1. Mg5Ga2Bi (I4/mcm): r²SCAN electron occupation of the 6p subshell per bismuth atom 4.6, Bi 6p-band center vs. E<sub>F</sub> (occupied states) -3.13 eV
2. Ba<sub>3</sub>ScZr<sub>2</sub>O<sub>9</sub> (P-3m1): r²SCAN electron occupation of the 5p subshell per barium atom 5.9, Ba 5p-band center vs. E<sub>F</sub> (occupied states) -10.50 eV, electron occupation of the 3d subshell per scandium atom 1.2, Sc 3d-band center vs. E<sub>F</sub> (occupied states) -2.10 eV, electron occupation of the 4d subshell per zirconium atom 1.9, Zr 4d-band center vs. E<sub>F</sub> (occupied states) -2.60 eV
3. BaLaMg<sub>2</sub>Rh (P4/mmm): r²SCAN electron occupation of the 4d subshell per rhodium atom 8.6, Rh 4d-band center vs. E<sub>F</sub> (occupied states) -2.59 eV
4. La<sub>5</sub>Cu<sub>4</sub>Ag (P4/mmm): r²SCAN electron occupation of the 5d subshell per lanthanum atom 2.4, La 5d-band center vs. E<sub>F</sub> (occupied states) -1.84 eV, electron occupation of the 4f subshell per lanthanum atom 0.2, La 4f-band center vs. E<sub>F</sub> (occupied states) -1.41 eV, electron occupation of the 3d subshell per copper atom 9.7, Cu 3d-band center vs. E<sub>F</sub> (occupied states) -3.03 eV